DFT results

compound & space group & system & theory & remark & result \\
\hline
gas-phase reaction BMe2(vinyl) → BMe2 + vinyl & - & - & PBE0-D3(BJ) & not checked against measurements & BDE at 298 K 462.1 kJ/mol; entropy of reaction at 298 K and 1 bar 181 J/(mol K) \\
c-In2O3 & - & Au at the In position (AuIn), In(S6) site, q = +2, without phonon-carrier scattering, n_def = 1e20 cm⁻³ & PBEsol (partly with r2SCAN force constants) + T-matrix and Boltzmann transport & the same calculation in r2SCAN missed its lab check on dopants that give free carriers & lattice thermal conductivity κL at room temperature in the mass-only approximation for defect scattering 11.8 W/m-K \\
N adsorbed on clean Al(110), coverage 6.7 nm⁻² & - & A = 0.90 nm² per surface cell & RPBE//r2SCAN+rVV10 & a rebuilt layer, which a real surface needn't reach; r2SCAN+rVV10 missed its lab check on level shifts & WF 4.26 eV; ΔΦ relative to the unmodified surface 0.23 eV \\
cubic InP & No. 216 & Cd_In at the ISF on the (111) plane, charge state -1 & r2SCAN meta-GGA & not checked against measurements & dopant segregation energy at the site closest to the fault plane, taken from the side of the polar fault with the lower dopant energy, negative values meaning segregation is favored 0.021 eV; minimum segregation energy over sites near the planar fault, for the side of the polar fault on which the defect has the lower energy, negative if bound to the fault 0.002 eV \\
hydroxylated monoclinic HfO2(001), with 7.6 bridging OH per nm² & - & band of the antisymmetric Hf-O stretch of O bonded to three Hf (mixed with the skeletal bend at Hf bonded to seven O; the 3rd highest in wavenumber of 3 such; one mode per cell) at the reacting site after the step O-H* + HfCl4 → O-HfCl3* + HCl, 1.1 nm² cell & r2SCAN+rVV10 & the product may have lower forms & mean bond length ⟨r⟩ of the stretching bonds 2.089 Å; bond-parallel Cartesian force constant k∥ between the two bonded atoms 6.3 eV/Å² \\
clean Ir(111) & - & surface Ir atom (bonded to 9 Ir, and to I and Hf of the adsorbate; 0.1 Å above the adsorbate-free surface's top heavy atom; one of 3 alike) beside intact adsorbed HfI4, coverage = 0.98/nm2 & r2SCAN on r2SCAN+rVV10 geometries & partly dissociated, with a bond stretched by over 18%; at best metastable, as a reacted form is lower & Bader charge on Ir in the ground state -0.11 e; net Bader charge of the core-ionized iridium atom, core-hole charge included -0.24 e; range of initial-state Ir 4f7/2 core-level shifts among like atoms (max − min) 0.13 eV \\
tetragonal-phase ZrO2 with space group P42/nmc & - & in-plane cell vectors of the polar phase's (111) plane scaled by +2% biaxial strain, own orientation of lowest energy & r2SCAN+rVV10 & not checked against measurements & ⟨ε∞⟩ 5.07 \\
monoclinic InGaZnO4 & No. 10 & F-Al pair (FO–AlGa), Ga and Zn ordered in rows, charge +1, on the O site with 1 Ga at 1.94 Å and 3 In at 2.21 to 2.23 Å, atom: F with 1 Al at 2.04 Å and 3 In at 2.39 to 2.43 Å, part of the defect & HSE06 ΔSCF on r2SCAN geometries & such values missed their lab check, which had only other elements & F 1s core-level binding energy shift relative to substitutional F on the O site in charge state +1 -0.05 eV \\
HCl decomposition (HCl* → Cl* + H*) over O-modified Mo(110) with 10.7 O adatoms per nm² & - & lateral cell area: 1.12 nm² & harmonic transition-state theory on RPBE//rev-vdW-DF2 & an adsorbed state may be short-lived; the layer has a lower arrangement that the search missed; the saddle is mainly another motion than the bond's breaking & decadic logarithm of the forward rate coefficient in s⁻¹ at 200 °C 8.4; decadic logarithm of the forward rate coefficient in s⁻¹ at 300 °C 9.2; decadic logarithm of the forward rate coefficient in s⁻¹ at 400 °C 9.7 \\
β-ZrF4(-111) slab & - & reaction Zr* + 4 F* + PMe3(g) → Zr vacancy + ZrF4(PMe3)(g) at a top Zr atom (originally bonded to 6 F), A = 1.80 nm² per surface cell & HSE06-D3(BJ)//r2SCAN+rVV10 & not checked against measurements & ΔE_overall per atom removed 1.51 eV \\
an O vacancy with added N near the interface of amorphous Al2O3 on bixbyite In2O3(001) & - & 7.3 Å into the bixbyite In2O3 from interface 1 & HISS & one site in one model; includes a wider rearrangement of the stack; the same calculation in HSE06 missed its lab check & +3/+2 ionization level above the VBM of bixbyite In2O3 1.59 eV \\
transition state in the aqueous cleavage of the Si-O bond of Si(CH3)3-OSiH3 (a cluster model of a low-k organosilicate) by H3PO4 with H3O⁺ & - & 3 further explicit waters, etchant at 1 mol/L, its parts already together, direct path with no adduct; at this point: Si-O forms, Si-O breaks and 2 H transfers & B3LYP-D4/C-PCM & - & Si-O bond distance (bond to the leaving group) 1.899 Å; magnitude of the imaginary frequency ν‡ 104 cm⁻¹; Si···O distance for the bond being formed 2.309 Å; angle θ between the incipient bond and the bond to the leaving group (LG) 179 deg \\
non-crystalline silicon oxycarbide containing 9 atom % C but no H (simulation cell Si42C10O64) & - & one triplet O2 molecule, solute at rest in its lowest-energy site in one amorphous cell, centred 3.04 Å from the nearest atom of the solute-free host, minimum solute–host separation r(O–O) = 3.04 Å & r2SCAN+rVV10 & the glass is a bond-switching model; the search can miss sites where the gas takes an electron or reacts & harmonic vibrational frequency of the guest's highest mode with the glass atoms frozen 1640 cm⁻¹; 2nd highest guest harmonic frequency in the frozen-host approximation 110 cm⁻¹; 3rd highest harmonic vibrational wavenumber of the guest in the rigid glass 70 cm⁻¹; 4th highest harmonic eigenfrequency of the guest with the glass immobilised 60 cm⁻¹; 5th highest harmonic eigenfrequency of the guest with the glass immobilised 50 cm⁻¹; 6th highest harmonic eigenfrequency of the guest with the glass immobilised 40 cm⁻¹ \\
amorphous phase of In-Ga-Zn-O with 1:3:2 cation stoichiometry & - & O atom (bonded to 2 Ga and 1 Zn; 3.16 Å from the defect) at an O vacancy (charge +2; the missing O was bonded to 2 Ga and 1 Zn; nearest metals Ga at 2.3 Å, Zn at 2.7 Å, Ga at 3.2 Å, Ga at 3.4 Å and Zn at 3.5 Å) & HSE06 on r2SCAN geometries & such values missed their lab check; a learned potential made the glass & ¹⁷O quadrupolar coupling constant C_Q 5.51 MHz \\
the gas-phase reaction AlH3(C2H4) → AlH3 + C2H4 & - & - & a collision-limit estimate on ωB97M(2)//PBE0-D3(BJ) & not checked against measurements & log10(k∞,max/s⁻¹) at 200 °C 11.6; log10(k∞,max/s⁻¹) at 300 °C 12.4; log10(k∞,max/s⁻¹) at 400 °C 12.9 \\
α-cristobalite SiO2(101) with 4.9 single silanols per nm² & - & reaction O-Hf(C5H5)(NMe2)2* + H2S → O-Hf(C5H5)(NMe2)(SH)* + HNMe2 (co-reactant's ligand exchange; following O-H* + HfCp(NMe2)3 → O-Hf(C5H5)(NMe2)2* + HNMe2; the grafted Hf is bonded to one O of the surface), 1.63 nm² cell & transition-state theory on ωB97M-V//r2SCAN+rVV10 & r2SCAN+rVV10 missed its lab check on barriers; a lower path may exist & log10 k_ads→TS (k in s⁻¹) at 300 °C 6.7; log10 k_ads→TS (k in s⁻¹) at 400 °C 7.6 \\
transformation of HF plus SiF2(OH)(CH2SiH3) into SiH3(CH3) plus SiF3(OH) under aqueous conditions & - & un-ionized molecules at 1 M in pure water, without explicit solvation & r2SCAN-D4/SMD//B3LYP-D4 & checked against only a few measurements; the continuum hydrates HF too weakly & reaction Gibbs energy ΔrG at 25 °C -116.5 kJ/mol \\
GeH3⁺ + TiCl3 + 2e⁻ fragmentation channel of gas-phase Ti(GeH3)Cl3 under electron impact & - & - & ωB97M-V//ωB97X-D3(BJ) & not checked against measurements & thermochemical threshold at 0 K 9.36 eV \\
the reaction Ru(C2H5)Cp(CO)2* + H* → Ru(C2H5)(CO)2* + CpH* on Ru(10-15) & - & - & optB88-vdW//rev-vdW-DF2 & the same calculation in rev-vdW-DF2 missed its lab check; only an estimate, as no saddle converged & Ea relative to separately adsorbed reactants 1.65 eV \\
an isolated pair of neutral Si and Pt atoms & - & lowest electronic state found, relative to the separate atoms & scalar-relativistic PBE0 & not checked against measurements & interatomic potential energy U(r) at r = 0.25 Å 10160.4 eV; interatomic potential energy U(r) at r = 0.3 Å 6499.1 eV; interatomic potential energy U(r) at r = 0.35 Å 4368.0 eV; interatomic potential energy U(r) at r = 0.4 Å 3040.2 eV; interatomic potential energy U(r) at r = 0.45 Å 2159.9 eV; interatomic potential energy U(r) at r = 0.5 Å 1560.7 eV \\
gas-phase dissociation GaMe(OH) → GaMe + OH & - & - & B2GP-PLYP-D3(BJ)//ωB97X-D3(BJ) & not checked against measurements & D_0 2.94 eV \\
orthorhombic ScPdSi & No. 62 & relaxed using the r2SCAN functional, b the shortest axis and c the longest & HSE06 hybrid DFT & - & Sharvin conductance per unit area through the (001) plane 0.226 ×10¹⁵ S/m²; Sharvin conductance per unit area through the (100) plane 0.282 ×10¹⁵ S/m²; Sharvin conductance per unit area through the (010) plane 0.613 ×10¹⁵ S/m²; Sharvin conductance per unit area through the (110) plane 0.534 ×10¹⁵ S/m²; Sharvin conductance per unit area through the (101) plane 0.275 ×10¹⁵ S/m²; Sharvin conductance per unit area through the (011) plane 0.548 ×10¹⁵ S/m² \\
Al2SiO5-on-GaN heterostructure with (0001) substrate orientation & - & Ga atom (bonded to 1 O at 1.90 Å and 3 N at 1.92 to 1.95 Å; 0.9 Å into the GaN from the interface at the Ga face (0001) of GaN) in a stack & r2SCAN ΔSCF on HSE06 geometries & atoms' shifts narrowly missed their lab check; one small model of the interface & core-level shift (CLS) of Ga 2p from its mean binding energy at interior sites of the GaN 0.23 eV \\
ZB AlN containing 4.17% calcium and 2.08% vanadium (cation basis) & - & no applied stress, one SQS realization with cell contents Al45Ca2VN48 & DFT (PBEsol) & not checked against measurements & ΔE vs. wurtzite (B4) 60.7 meV per formula unit \\